Rh(cyclo[CH₂CH₂CHCHCH₂CHCHCH])(EtCp) on the Rh(100) surface
functional: rev-vdW-DF2
remark: a bond is so stretched that an adsorbate may be little more than its pieces
longest Rh-C bond length within the adsorbate: 2.17 Å

bare β-Mo₂N(001), ordered monolayer of the phosphonic acid C8H19O3P (R-PO(OH)2 → RPO3H* + ½ H2, R = octyl), areal density 3.69 nm⁻², 2-molecule supercell
functional: BEEF-vdW on rev-vdW-DF2 geometries
remark: this kind of calculation missed its lab check; r2SCAN+rVV10's magnetism here may be an artefact; such changes were mostly too negative; protons moved, so the layer isn't quite the equation's product
change in work function on coating: -0.94 eV

wurtzite ZnO with Zr on 4.17% of the cation sites and compensating vacancies on 4.17% of the cation sites, stress-free, one quasi-random Zn44Zr2O48 cell, lowest unconstrained path found for polarization reversal in 48 formula units
functional: r²SCAN+rVV10
remark: not checked against measurements
switching barrier: 68.4 meV per formula unit

B1 MgO, B_Mg–Ga_Mg pair, charge +1, spin 1/2, about Cs symmetry, nucleus: Ga with 6 O at 1.96 to 2.13 Å, part of the defect, 3.47 Å from the atom with the most spin
functional: hybrid DFT (HSE06)
remark: this charge is never the stable one; the isotropic part lacks core polarization
principal ⁶⁹Ga hyperfine value (smallest in size): 4.46 MHz
principal ⁶⁹Ga hyperfine value (middle in size): 4.86 MHz
principal ⁶⁹Ga hyperfine value (largest in size): 5.42 MHz

previously bare (111) facet of bixbyite-phase Y₂O₃ on which O atoms at an areal density of 0.5 nm⁻² have each been replaced with 2 Br, lateral cell area of 1.94 nm²
functional: r²SCAN+rVV10
remark: from a provisional projection
mean ICOHP of the intact back bonds to O before the modification (surface Y bonded to 1 Br of the added atoms): -3.67 eV
mean ICOHP of the intact back bonds to O after the modification (surface Y bonded to 1 Br of the added atoms): -3.74 eV

alpha-Al₂O₃, Alᵢ defect, spin state with total moment 0 μB for defect charge +3 and 1 μB for defect charge +2
functional: DD-r²SCAN
remark: one charge is never the lowest (negative U); such values missed their lab check
relaxation energy (charge +3, from the geometry of charge +2): 3.34 eV
Huang Rhys factor (charge +3, from the geometry of charge +2): 52
effective phonon energy (charge +3, along the +3/+2 configuration coordinate): 61 meV
effective phonon energy (charge +2, along the +3/+2 configuration coordinate): 58 meV
emission width at 0 K (hole capture at charge +2): 0.97 eV

vacancy-compensated Ca-doped wurtzite GaN (Ca on 18.8% of cation sites, vacancies on 6.25% of N sites), fully relaxed, single Ga₃₉Ca₉N₄₅ SQS
functional: r²SCAN+rVV10
mean Bader charge of Ga: 1.61 e
mean Bader charge of Ca: 1.45 e
mean Bader charge of N: -1.68 e

GaInZnO₄ (space group R3m, No. 160), As_O defect, ordered configuration, O site (1 Ga, 3 Zn neighbors), charge state q = 0, 1 unpaired e⁻
functional: DFT-PBEsol
on-site force constant of As (softest direction): 10.4 eV/Å²
on-site force constant of As (intermediate direction): 12.2 eV/Å²
on-site force constant of As (stiffest direction): 13.0 eV/Å²